Computed values

Task: estimate the HSE06 on r2SCAN geometries result for bulk SiGe (F-43m) in which 3.7% of the germanium sites are occupied by antimony (impurity density 8.7×10²⁰ cm⁻³) (periodically doped ordered alloy, neutral impurities, r2SCAN cell parameters from before doping, excluding SOC) (remark: not checked against measurements).
Answer: number of free electrons per dopant atom 1 and computed EC − EV of the undoped host 1.100 eV

Task: estimate the DFT (r2SCAN) result for Zn-site-doped ZnO (P63mc, [In]/([In]+[Zn]) = 2.78%, N_In = 1.2×10²¹ cm⁻³) (neutral dopants on a regular lattice, r2SCAN cell of the dopant-free crystal, SOC off) (remark: not checked against measurements).
Answer: number of free electrons per dopant atom 1

Q: What does TASK on r2SCAN geometries give for β-Ga2O3 (space group C2/m) doped with 1.6×10²¹ cm⁻³ Sn (4.17% substitution on the Ga sublattice) (neutral impurity under periodic boundary conditions, site surrounded by 6 O, site-symmetry group m (Cs), cell held at the undoped r2SCAN lattice, without spin-orbit coupling) (remark: not checked against measurements)?
A: The number of free electrons per dopant atom is 1.

Task: estimate the HSE06 on r2SCAN geometries result for Si3Ge (P-4m2) with Te on 2.08% of the Si sites (7.5×10²⁰ cm⁻³) (ordered alloy, periodic array of neutral dopants, site beside 2 Si and 2 Ge, at the undoped r2SCAN lattice, site symmetry mm2, no spin-orbit coupling) (remark: not checked against measurements; another form is close in energy, and other methods may prefer it).
Answer: number of free electrons per dopant atom 2